{"compound": "molybdenum (Mo)", "space_group": "No. 229", "system": "V substituting for Mo at a ⟨100⟩ edge dislocation, dislocation with b = ⟨100⟩ lying along ⟨011⟩ in the (011) slip plane, defect–image distance 8.9 Å along the line", "method": "r2SCAN on PBEsol geometries", "remark": "this method missed its lab check in other metals", "binding energy to the dislocation (positive if they attract) [eV]": 0.45}